First-principles data

When In2Al3PAs4 [Imm2] is calculated with WC, the calculated band gap E$_{g}$ is 1.02 eV.

We ran PET-OMat-S (machine-learned potential) on Li$_{2}$MnSnSe$_{4}$ [I$\bar{4}$] ((110) in-plane biaxial strain of +3%, no out-of-plane cell relaxation) and found that its strain energy per atom is 9.819 meV/atom and its mean in-plane normal stress in the tension-positive convention is 1.876 GPa.

When CaZrPI [R3m] (fixed SrZrPI cell) is calculated with MS0, the average Fermi velocity is 1.473 10⁵ m/s.

When CuNiO2 [Pmmm] is calculated with HSE06, the density of states N(E) averaged over approximately E$_{F}$ ± 0.4 eV is 0.200 states/eV per atom.